Calculations on ReMoO6 (P21/m) (on the lattice of WMoO6) with DFT (PBE) yield a mean distance to the closest neighbouring atom of 1.822 Å and an average Re-site bond length (5 nearest neighbors) of 1.866 Å.
With PBE+D3(BJ), we obtain for 1T-TiTe2 (+2.4% [1-100] uniaxial strain, lateral dimensions fixed) a mean distance to the closest neighbouring atom of 2.753 Å, a min. Ti–1NN distance of 2.753 Å and a maximum first-shell Ti–neighbour separation r_max of 2.770 Å.
Calculations on Ru9Pt (P-6m2) (-1.5% biaxial strain parallel to (10-10), zero out-of-plane strain) with DFT (r2SCAN) yield a mean distance to the closest neighbouring atom of 2.597 Å, a min. Ru–1NN distance of 2.566 Å and a maximum first-shell Ru–neighbour separation r_max of 2.731 Å.
With DFT (PBEsol), we obtain for PbFe2TiO6 (R3) (on the lattice of BaFe2TiO6) a mean distance to the closest neighbouring atom of 1.993 Å and an average Pb-site bond length (9 nearest neighbors) of 2.694 Å.